Computed values

Within r2SCAN+rVV10, TiTa2SbTe6 [Fmm2] is found to have a K0 of 98 GPa. LiAlSn3O8 [P63mc] (temperature: 300) was studied in Boltzmann equation in PET-MAD, on a structure that the potential relaxed and DFT didn't, where its MLIP-BTE ⟨κ_lat⟩ at 300 K equals 8.56 W/m·K, its highest principal lattice thermal conductivity at 300 K from the Peierls–Boltzmann equation with a machine-learned force field equals 9.52 W/m·K, its lowest principal lattice thermal conductivity (LTC) at 300 K from a phonon BTE calculation with a machine learning potential (MLP) equals 6.66 W/m·K, its highest-to-lowest directional ratio of lattice thermal conductivity κl at 300 K obtained by solving the BTE with a machine learning potential (MLP) equals 1.43, its average isotopically pure lattice thermal conductivity at 300 K (BTE, machine-learning potential) equals 8.85 W/m·K and its MLIP-BTE average phonon linewidth normalized by frequency at 300 K equals 1.49 %. Within r²SCAN, Be2Mn2Al3Ir5Se16 [P2/m] is found to have a volume of 20.3 Å^3/atom. Ga2BP3N8(13-41) [R3] was studied in r²SCAN (remark: may be polar), where its specific surface energy equals 1.94 J m⁻².